First-principles data

| Crystal | Space group | System | Method | Remark | Result | measured |
|---|---|---|---|---|---|---|
| CrNb | Pm-3m | - | DFT-LDA | - | calculated band gap 0.0 eV | - |
| SrMgZn2 | R3m | - | SevenNet-l3i5 (machine-learned potential) | - | bulk modulus 30 GPa | - |
| LaNi4Zn2 | I4/mmm | - | PET-OMat-S (machine-learned potential) | - | c44 36.36 GPa; VRH Poisson's ratio 0.342; polycrystalline longitudinal sound velocity 4.448 km/s; transverse wave speed cT in a polycrystalline solid 2.181 km/s; elastic Debye temperature θD 299.3 K | - |
| InAlN2 | R-3m | at 5 GPa | DD-PBE0 | - | calculated direct band gap 3.566 eV | Al0.5In0.5N (alloy, wurtzite, P63mc): optical gap 2.56 eV (film, sputtered on sapphire, degenerate n-type 10^20-10^21 cm-3, Burstein-Moss shifted) |
| merenskyite (palladium ditelluride) | - | under uniaxial strain of -2% in the [11-20] direction | HSE06 hybrid DFT | - | lowest Γ-point phonon frequency excluding acoustic modes (imaginary reported as negative) 62.29 1/cm | - |
| LaFeSb2 | P4/nmm | - | DFT (PBEsol) | not the ground state; doubtful | average volume per atom 23 A^3/atom | - |
| LiNa2BiCl6 | R3 | - | HLE16 | doubtful | harmonic average of the effective mass of holes over crystal directions 5.809 m0 | - |
| LuAgSSe | R-3m | - | PET-OMAD-S (machine-learned potential) | - | average volume per atom 22 A^3/atom | - |